Calculated properties

DFT-r2SCAN predicts that F bound to the Ti vacancy in tetragonal TiTaN2 (I4_1/amd, #141) (remark: not checked against measurements; the real crystal is probably full of vacancies, unlike this ideal one) has a log10 of the vacancy concentration per host atom required to trap 50% of the F at 100 °C of -20.9, a log10 of the vacancy concentration per host atom required to trap 50% of the F at 400 °C of -11.8 and a log10 of the vacancy concentration per host atom required to trap 50% of the F at 800 °C of -7.6.